Computed values

BNaO₈Si₃ (P-1) by r2SCAN -> static dielectric constant 6
HfO₄V (P2/c) by r2SCAN+U -> dω/dP of the highest-frequency phonon 4.0 cm-1/GPa, mode Grüneisen parameter γ of the highest optical phonon 1.22, minimum Grüneisen coefficient of vibrational modes with wavenumbers of at least 50 cm-1 0.42, volumetric elastic modulus 242 GPa